Co2FeTl (Fm-3m), with the lattice vectors of Co2FeAl / PBEsol / magnetization M: 1.3 μ_B/atom
MnGa2S4 (I-4), FM spin arrangement / PBEsol / magnetization M: 0.7 μ_B/atom
Ni4TiGeO8 (F-43m) / r2SCAN (remark: not the ground state) / magnetization M: 0.6 μ_B/atom
BaFe2TiO6 (R3), ε_[0001] = +1%, uniaxial / PBEsol / magnetization M: 0.0 μ_B/atom
AsMn2SbO6 (R3m), +3% biaxial strain in the (0001) plane / PBEsol / magnetization M: 0.8 μ_B/atom
NbTiO4 (I-4m2) / WC / magnetization M: 0.1 μ_B/atom
HfW2VO8 (P-4m2), with the lattice vectors of HfTi2VO8 / LAK / magnetization M: 0.1 μ_B/atom
RhCo6Ni (Pm) / TPSS / magnetization M: 1.4 μ_B/atom
MnCu7As4 (Amm2) / PBE / magnetization M: 0.3 μ_B/atom
Fe2BiCl, two-dimensional structure / PBE / magnetization M: 1.3 μ_B/atom
Ni (Im-3m) / PBE / magnetization M: 0.6 μ_B/atom; vs experimental value: Ni (bcc, Im-3m): saturation moment per atom = 0.52 μB (film, grown on GaAs(100), thickness up to 3.5 nm)
TiFeCoPt (P4mm), ε_[110] = +2%, uniaxial / PBE / magnetization M: 0.9 μ_B/atom
Cs2AgTiF6 (Fm-3m), on the lattice of Rb2AgTiF6 / PBEsol / magnetization M: 0.1 μ_B/atom
Li5Ag3CrO6 (P63cm) / r2SCAN / magnetization M: 0.1 μ_B/atom
C14 Laves phase NbFe2 (P63/mmc), +1% biaxial strain in the (0001) plane / RPBE / magnetization M: 1.0 μ_B/atom
Fe2MnNi (P3m1) / PBE / magnetization M: 0.6 μ_B/atom